Computed values

We ran r2SCAN-L on cubic uranium antimonide (Fm-3m) and found that its total magnetic moment per atom is 1.44 μB per atom.
We ran BLYP on monoclinic Ir2CoZn (C2/m) (parallel spin alignment) and found that its total magnetic moment per atom is 0.53 μB per atom.
When triclinic Co2Cu2Ni (P-1) is calculated with r2SCAN, the total magnetic moment per atom is 0.88 μB per atom.
We ran PBEsol on monoclinic Ce2Ru2Al2C (C2/m) and found that its total magnetic moment per atom is 0.13 μB per atom.
When tetragonal Rb2FeF5 (P4/mmm) (uniaxial strain ∥ [001]: -1.5%) is calculated with PBEsol, the total magnetic moment per atom is 0.00 μB per atom.
When tetragonal TiCoNi2Ge2 (P4mm) is calculated with PBEsol (remark: doubtful: two programs disagree under PBEsol), the total magnetic moment per atom is 0.30 μB per atom.
We ran rev-vdW-DF2 on trigonal WV2S2Se4 (P3m1) (applied [11-20]–[1-100] shear of +4.5%) and found that its total magnetic moment per atom is 0.19 μB per atom.
We ran HSE06 on trigonal PbMnWO6 (P312) and found that its total magnetic moment per atom is 0.33 μB per atom.
We ran r2SCAN on tetragonal Ag2MnGeS4 (I-4) (parallel spin alignment) and found that its total magnetic moment per atom is 0.62 μB per atom.
We ran BEEF-vdW on tetragonal MnRu5Ga4 (P4/mmm) (same cell size and shape as MnCo5Ga4) and found that its total magnetic moment per atom is 0.21 μB per atom.
We ran PBEsol on Cs4CrGeBr12 (R-3m) and found that its total magnetic moment per atom is 0.12 μB per atom.
We ran r2SCAN+rVV10 on monoclinic silver chromium thiophosphate (P2/c) (remark: not the ground state) and found that its total magnetic moment per atom is 0.30 μB per atom.